Computed values

GaZnAgS$_{3}$ (Cm, #8), (010)-oriented surface, film 5.7 angstroms in thickness | PBEsol | surface energy: 0.46 J/m2
Zr2VCo3 (P63/mmc), (10-10) surface, 8.7 Å film | HSEsol (remark: doubtful: it includes the strain energy of another functional's geometry) | surface energy: 2.64 J/m2
CoRuMnSi (F$\bar{4}$3m, #216), (110)-oriented surface, film 6.1 angstroms in thickness | r2SCAN (remark: doubtful: it includes the strain energy of another functional's geometry) | surface energy: 2.27 J/m2
Pt$_{8}$Ru (I4/mmm, #139), (110)-oriented surface, film 5.9 angstroms in thickness | HISS (remark: doubtful: it includes the strain energy of another functional's geometry) | surface energy: 1.95 J/m2
orthorhombic CsO$_{4}$I, (001)-oriented surface, film 21.6 angstroms in thickness | HSE06 | surface energy: 0.08 J/m2
CrZrB (P4/nmm, #129), (001)-oriented surface, film 6.7 angstroms in thickness | r2SCAN | surface energy: 1.77 J/m2
Bi$_{2}$HgSn$_{2}$ (P$\bar{1}$, #2), (001)-oriented surface, film 5.7 angstroms in thickness | optB86b-vdW (remark: doubtful: it includes the strain energy of another functional's geometry) | surface energy: 0.70 J/m2
PbRaTeO$_{6}$ (P312, #149), (11$\bar{2}$0)-oriented surface, film 11.0 angstroms in thickness | r2SCAN (remark: doubtful: the cell isn't fully relaxed) | surface energy: 0.90 J/m2
PdVS$_{2}$ (P$\bar{6}$m2, #187), (11$\bar{2}$0)-oriented surface, film 6.1 angstroms in thickness | PBEsol | surface energy: 1.25 J/m2
InZn$_{3}$Ca$_{2}$ (Cm, #8), (010)-oriented surface, film 6.8 angstroms in thickness | r2SCAN+D3(BJ)-ATM | surface energy: 1.08 J/m2
α-UB$_{2}$C, (001)-oriented surface, film 12.2 angstroms in thickness | PBEsol | surface energy: 3.44 J/m2
Al$_{2}$AgTi (P4mm, #99), (110)-oriented surface, film 10.5 angstroms in thickness | HSE06 (remark: doubtful: it includes the strain energy of another functional's geometry) | surface energy: 1.31 J/m2
LaRhGa (P4/nmm), (100) surface, 6.4 Å film | HSE06 (remark: doubtful: it includes the strain energy of another functional's geometry) | surface energy: 1.05 J/m2
Co4GaSe8 (F-43m), (001) surface, 10.0 Å film | PET-OMat-S (machine-learned potential) | surface energy: 0.34 J/m2
CuBaTeO$_{6}$ (P312, #149), (11$\bar{2}$0)-oriented surface, film 5.1 angstroms in thickness | SG4 (remark: doubtful: it includes the strain energy of another functional's geometry) | surface energy: 0.78 J/m2
Nb$_{3}$B$_{4}$ (Immm, #71), (100)-oriented surface, film 7.8 angstroms in thickness | MS0 (remark: doubtful: it includes the strain energy of another functional's geometry) | surface energy: 3.26 J/m2
half-Heusler MgCuSb (F-43m), (110) surface, 4.4 Å film | PET-OMat-S (machine-learned potential) | surface energy: 0.70 J/m2
ZrIrP (Pnma), (100) surface, 9.7 Å film | GAM (remark: doubtful: it includes the strain energy of another functional's geometry) | surface energy: 2.55 J/m2
LuCuAl (P-62m), (10-10) surface, 12.1 Å film | BEEF-vdW (remark: doubtful: it includes the strain energy of another functional's geometry) | surface energy: 1.57 J/m2
Al$_{2}$NiPtTi$_{2}$ (P$\bar{6}$m2, #187), (11$\bar{2}$0)-oriented surface, film 6.5 angstroms in thickness | r2SCAN | surface energy: 2.06 J/m2
SnHf$_{5}$Sb$_{2}$ (I4/mcm, #140), (101)-oriented surface, film 12.5 angstroms in thickness | r2SCAN | surface energy: 1.28 J/m2
Pd$_{3}$Pt$_{2}$Fe$_{4}$ (C2/m, #12), (100)-oriented surface, film 16.0 angstroms in thickness | PBEsol | surface energy: 2.34 J/m2
SnZnY$_{2}$ (P2$_{1}$/m, #11), (100)-oriented surface, film 11.2 angstroms in thickness | HSE06 (remark: doubtful: it includes the strain energy of another functional's geometry) | surface energy: 1.23 J/m2
SrMgAu (Pnma), (010) surface, 8.9 Å film | r2SCAN | surface energy: 0.71 J/m2